Calculated properties

compound  space group  case  functional  result  experimental value
strontium nickelate  P6₃mc  -  GGA-PBEsol  lowest Γ-point phonon frequency excluding acoustic modes (imaginary reported as negative) 87.12 cm^-1; average electronic part of the relative permittivity 6.508; n∞ (orientational average) 2.551  -
GeSi3  P-4m2  -0.75% biaxial strain in the (001) plane  r2SCAN meta-GGA  lowest Γ-point phonon frequency excluding acoustic modes (imaginary reported as negative) 129.0 cm^-1; κL (⊥ c, 300 K) 95.24 W/m·K  Si0.75Ge0.25 (alloy, amorphous): thermal conductivity = 0.76 W/(m K) (298 K, sputtered film, out-of-plane)